Simulation summary

At the RPBE//r2SCAN+rVV10 level, the reaction aniline → C6H6N* + H* (by C-H scission) on Ru(0001) precovered with one monolayer of H in threefold fcc hollows (1.01 nm² cell) (remark: not checked against measurements) shows a reaction energy before product desorption, relative to the separated reactants, with the surface annealed of 2.27 eV.